DFT results

Crystal, System, Method, Remark, Isotropic ¹⁷O hyperfine coupling [MHz], Principal ¹⁷O hyperfine value (smallest in size) [MHz], Principal ¹⁷O hyperfine value (middle in size) [MHz], Principal ¹⁷O hyperfine value (largest in size) [MHz]
a-InGaZnO4 model prepared by cooling at 3 K/ps, "O atom (neighbours Ga at 1.81 Å (which has 4 O), Ga at 1.91 Å (6 O), In at 2.23 Å (6 O); H at 2.10 Å; 2.1 Å from the defect) at interstitial H (charge 0; as H on metal; nearest metals Zn at 1.7 Å, Ga at 2.2 Å, Ga at 2.7 Å, In at 2.9 Å and Zn at 3.2 Å)", LAK on r2SCAN geometries, a learned potential made the glass; this form is never the stable one in HSE06, -45.2, -22.7, -23.3, -89.7